ordered W0.5Mo0.5N (P3m1), +4.5% shear strain between [1-100] and [11-20]
functional: r2SCAN
density of states within about 0.4 eV of the Fermi energy: 0.356 states/eV per atom
strain energy per atom: 13.35 meV per atom
σ_shear: 9.562 GPa

Zr2HfN3 (P-3m1)
functional: PBE
density of states within about 0.4 eV of the Fermi energy: 0.332 states/eV per atom

Hf2WNbO8 (Pm)
functional: PBEsol
density of states within about 0.4 eV of the Fermi energy: 0.368 states/eV per atom

GeSi7C7Sn (P3m1)
functional: PBE
density of states within about 0.4 eV of the Fermi energy: 0.138 states/eV per atom

Mo3W2TaC6 (P3m1)
functional: revTPSS
density of states within about 0.4 eV of the Fermi energy: 0.282 states/eV per atom

AlV4C3 MAX phase (P63/mmc)
functional: PBE
density of states within about 0.4 eV of the Fermi energy: 0.421 states/eV per atom

Sn3Au7Pd2 (P3m1), on the lattice of Pd2Co7Sn3
functional: PBEsol
density of states within about 0.4 eV of the Fermi energy: 0.265 states/eV per atom

ZrTi7N8 (C2/m), +1% biaxial strain in the (001) plane
functional: PBEsol
density of states within about 0.4 eV of the Fermi energy: 0.400 states/eV per atom
strain energy per atom: 3.152 meV per atom
direction-averaged in-plane stress σip (positive for tension): 5.510 GPa

TaNbVN3 (Pm), -2.4% biaxial strain in the (100) plane
functional: PBE
density of states within about 0.4 eV of the Fermi energy: 0.152 states/eV per atom
strain energy per atom: 28.39 meV per atom
direction-averaged in-plane stress σip (positive for tension): -19.09 GPa

W6C5 (C2/m), +1% uniaxial strain along [100]
functional: LDA
density of states within about 0.4 eV of the Fermi energy: 0.344 states/eV per atom
strain energy per atom: 1.748 meV per atom
axial stress under uniaxial loading (tensile positive): 5.286 GPa

GeSnSe4 (Imma)
functional: r2SCAN
remark: doubtful
density of states within about 0.4 eV of the Fermi energy: 0.154 states/eV per atom

Ni6ScAsP3 (P-6), on the lattice of ScRh6AsP3
functional: PBE
density of states within about 0.4 eV of the Fermi energy: 0.708 states/eV per atom